- rhombohedral BaBiO3 in R-3, Mn substituting for Bi (site 2 of 2), 1 in 6: HSE06 (remark: doubtful: it includes the strain energy of another functional's geometry) substitution energy E_sub -1.3 eV
- Ni6MnFe5 in Cm: PBEsol formation energy per atom 0.0 eV/atom
- Ti2Ni2Zn3(0001) slab in R-3m, thickness t = 12.4 Å: r2SCAN+rVV10 surface energy 1.6 J m-2
- AuCu3Sn2Bi2(11-20) slab in P3m1, thickness t = 4.3 Å: EV93 vacuum work function 3.7 eV
- Ba2Au4Ga3Sn in C222, Ni substituting for Au (site 2 of 3), 1 in 12: HISS N(E) within ~0.4 eV of EF 0.351 states/eV per atom
- ScMoO2 in R-3m, (11-20) surface, 4.5 Å film: vdW-DF-cx (remark: doubtful: a missing or small moment may come from starting with too little spin, or none) N(E) within ~0.2 eV of EF 0.565 states/eV per atom
- ZrV2Te6 in C2/m, two-dimensional crystal, 2 ML: r2SCAN+D3(BJ) vacuum work function 5.3 eV
- Cs2BiF6(10-10) slab in P-3m1, thickness t = 5.6 Å: LDA (remark: doubtful: the average over energy may be far from the value at the Fermi level itself, and can even change the other way) N(E) within ~0.2 eV of EF 0.564 states/eV per atom